Computed values

r2SCAN predicts that an extra Cl atom in amorphous W2C (mean over cells, most stable site half filled in equilibrium with ideal Cl2 gas) (remark: not checked against measurements; a most stable site has a host atom moved to another place, and a lower one may have been missed; a site's energy may be too low, if the glass itself settled; a learned potential made the glass) has a log₁₀(p/bar) of the gas at 25 °C of 62.8, a log₁₀(p/bar) of the gas at 100 °C of 52.2 and a log₁₀(p/bar) of the gas at 400 °C of 33.1.

r²SCAN+rVV10 on r²SCAN geometries predicts that cleavage through a sheet of W on Mo sites in the (001) plane of MoSi2 (I4/mmm) (C11b structure, 2.44 W per nm² or 1 per 4 primitive cells of the plane, neutral cell, cut between atomic planes 1.33 Å apart, with Si outermost on both sides) (remark: not checked against measurements) has a change in the work of rigid separation from the pure host value, per tungsten atom of 0.13 eV, an ideal cleavage strength (rigid separation, estimated at the opening where the r2SCAN stress peaks) of 36.6 GPa and a peak traction change Δσ_max/σ_max,0 relative to the pure crystal (estimated at the r²SCAN peak opening) of 0.9 %.

r²SCAN+rVV10 predicts that ZrN(100) slab, initially bare, with F surface coverage of 4.8 atoms per square nanometre (surface unit cell of 0.84 nm²) (remark: from a provisional projection) has an avg. ICOHP (Zr–N back bonds, intact), before modification, surface Zr binding 1 added F of -3.69 eV and a mean ICOHP of remaining zirconium–nitrogen back bonds after the modification at surface Zr attached to 1 added F of -3.21 eV.

r2SCAN gives an In atom (bonded to 5 O; 3.52 Å from the defect) at an O vacancy (charge 0; the missing O was bonded to 2 In and 2 Zn; nearest metals Zn at 1.5 Å, In at 1.9 Å, In at 2.0 Å, Zn at 2.9 Å and Zn at 3.5 Å) in a-InGaZnO (In:Ga:Zn = 5:1:3) (remark: not checked against measurements; a learned potential made the glass; the structure isn't a minimum in HSE06; with the core hole its sign may differ) a ΔEB(In 1s, initial state) with respect to the pristine-film In average of 0.02 eV and an initial-state indium 1s core-electron binding energy minus that of the same atom without the defect of -0.04 eV.

transition-state theory on RPBE//r²SCAN+rVV10 gives the ligand transfer F* + CCl4 → Cl* + CFCl3, which hands Cl to a top Hf atom (originally bonded to 5 F and 3 O) on fluorinated m-HfO2(-111) with 18.3 F/nm² (surface unit cell of 1.31 nm²) (remark: r2SCAN+rVV10 missed its lab check on barriers; a lower path may exist; the starting site has a lower form; the surface is metastable, as it has a lower form) a log10 r (r in s⁻¹ per free site) from the gas phase at 1 Torr, 150 °C of -23.1, a log10 r (r in s⁻¹ per free site) from the gas phase at 1 Torr, 250 °C of -18.3 and a log10 r (r in s⁻¹ per free site) from the gas phase at 1 Torr, 350 °C of -15.1.

PBEsol ΔSCF on r²SCAN+rVV10 geometries gives an O atom (in C2H5OZn; bonded to C and Zn, and to Zn of the surface) of the adsorbed product of the step O-ZnEt* + H2O2 → O-Zn(OEt)* + H2O (earlier: ZnEt2 binds at O-H and loses Et as C2H6) on hydroxylated wurtzite ZnO(0001) (5.6 bridging OH/nm²) (adsorbed at an areal density of 0.92/nm²) (remark: its lab check passed, but had no case like this; the slab has an unscreened polarization field; the slab's own field lowers the top's lines by roughly 0.2 eV against the substrate's; the product may have lower forms) an O 1s binding energy (referenced to the vacuum level of the adsorbate-free surface, calibrated to one measured line) of 534.30 eV and an O 1s core-level shift with respect to the substrate line of 0.78 eV.

DD-PBE0 on HSE06 geometries gives a vacancy–indium defect pair (Vac(Ga)–In(Ga)) in gallium nitride (GaN) (charge 0, spin 3/2, about Cs symmetry, nucleus: Ga with 4 N at 1.92 to 1.95 Å, 3.88 Å from the atom with the most spin, mean of 2 alike) a ⁶⁹Ga quadrupole coupling constant of 9.61 MHz and an atomic spin population (Voronoi partitioning) of -0.004 electrons.

LDA predicts that polar orthorhombic (Pca21) ZrO2 with In on 6.25% of the cation sites and compensating vacancies on 1.56% of the O sites ((111) film at +2% biaxial strain, one quasi-random Zr30In2O63 cell, uniform polarization reversal through the tetragonal structure) (remark: not checked against measurements) has an energy offset of the reversed-polarization state from the starting state, without dopant migration of -3.6 meV per formula unit and a spontaneous polarization Ps (half the switched charge along c) of 47.3 μC/cm².